Simulation summary

Task: estimate the r2SCAN+U result for Cu3Sn2Ta2O12 [Pn-3].
Answer: shear modulus μ 107 GPa and tensile modulus 276 GPa

Q: What does GGA-PBEsol give for trigonal Li₁₈BeZn₅P₃ [P31m]?
A: The formation enthalpy is -0.36 eV/atom.

Task: estimate the r²SCAN result for Ag2Au8Al [C2/m].
Answer: formation enthalpy -0.11 eV/atom

Q: What does r2SCAN+rVV10 give for orthorhombic InAlO₃ [Pnma]?
A: The calculated bandgap energy is 3.29 eV.

Q: What does r2SCAN+rVV10 give for rhombohedral Cu₂Ti₈Se₁₆I [R3m]?
A: The atomic volume is 25.3 Å3/atom.

Task: estimate the r2SCAN+rVV10 result for the (210) surface plane of cubic ordered Ta₀.₇₅Nb₀.₂₅ [Fm3̄m].
Answer: work function φ 4.17 eV

Task: estimate the QSGW result for Zn2(NH2)F3 [P21/m].
Answer: Eg^dir (QSGW) 8.18 eV

Q: What does r2SCAN+rVV10 give for rhombohedral K₄AgBiTe [R3m]?
A: The crystallographic density Dx is 3.35 g cm⁻³, the signed distance to the hull of all other phases (positive above) is 99 meV per atom and the cohesive energy of the solid is 2.35 eV/atom.